Computed values

Crystal  Space group  System  Functional  Remark  Energy measured from that of the Pmma ordering with an unlike-pair fraction of 25% [meV/atom]
In4SbBi3  #51  Pmma atomic arrangement with 50% mixed pairs  PBE+D3  doubtful: it includes the strain energy of another functional's geometry  -2.351